Task: estimate the r2SCAN result for AuGa2PtSr (P4/nmm).
Answer: density of states at the Fermi level with spin-orbit coupling 0.45 per eV per atom

Q: What does r²SCAN+U give for CsI8NpTl2 (P-1)?
A: The mean Bader charge on cesium atoms is 0.86 e, the mean Bader charge on thallium atoms is 0.65 e, the mean Bader charge on neptunium atoms is 1.94 e and the mean Bader charge on iodine atoms is -0.51 e.

Task: estimate the r2SCAN result for AuCs2F6 (C2/m).
Answer: cesium electric field gradient (V_zz) -1.61 ×10²¹ V/m², η of the EFG at Cs 0.26, Cs quadrupolar coupling magnitude 0.134 MHz and highest Cs NQR frequency 0.028 MHz

Q: What does r2SCAN give for B2RuW2 (P4/mnc)?
A: The mean atomic volume is 11 Å³/atom.